Computed values

compound & space group & functional & net moment [μB/atom] \\
\hline
Ir2 Mn6 N1 & #51 & r2SCAN & 0.1 \\
Cu1 Zn1 Zr1 & #74 & r2SCAN & 0.4 \\
Ca2 Ge2 Li1 & #127 & r2SCAN & 0.0 \\
Cs5 F11 Ni2 Rb2 & #107 & r2SCAN+U & 0.0 \\
Fe1 O5 Rb2 Y2 & #1 & r2SCAN+U & 0.0 \\
MgBe5P4 & P-4m2 & r2SCAN & 0.0 \\
BaSiN2 & Cmce & PBE & 0.0 \\
La2MgGa2 & P4/mbm & r2SCAN & 0.0 \\
sodium alanate & #5 & PBE & 0.0 \\
Ir1 Li1 Mg1 Sn1 & #216 & r2SCAN & 0.0 \\
As2 Cu1 K1 Mn1 & #119 & r2SCAN & 0.6 \\
barium disilicide & #62 & LAK & 0.0 \\
rubidium hydroxide & #19 & r2SCAN & 0.0 \\
Cs1 F6 Mn2 & #47 & r2SCAN+U & 0.0 \\
Cu1 O6 Pa2 & #64 & r2SCAN & 0.0 \\
C6 Ir1 Th1 & #191 & r2SCAN+rVV10 & 0.0 \\
Cr2 Si6 V1 & #21 & r2SCAN & 0.1 \\
Cl1 Co1 O3 Sr2 & #59 & r2SCAN+rVV10 & 0.0 \\
Fe1 H5 Sr2 & #139 & r2SCAN & 0.0 \\
RhTeCl & C2/m & r2SCAN+rVV10 & 0.0 \\
C2 Cu1 Mn1 O6 & #2 & r2SCAN+U & 0.0 \\
Pt2 Si1 Sr1 & #63 & PBE & 0.0 \\
Ga2 Ir3 Mn2 Os1 & #115 & r2SCAN & 0.0 \\
Br1 Cl1 Ge2 H6 & #8 & r2SCAN+D4 & 0.0 \\